1. Mn2MgCa2As2O2 [I4/mmm, #139]: r2SCAN in-plane strain for the best match to the Fe(001) substrate without symmetry breaking 1.2 %, area of the smallest cell lattice-matched to iron (001) to within 2% 16 Å², ε_misfit for the best simple lattice match to Fe(001) without symmetry breaking 1.2 %, misfit strain for the best simple lattice match to Fe(001) 1.2 %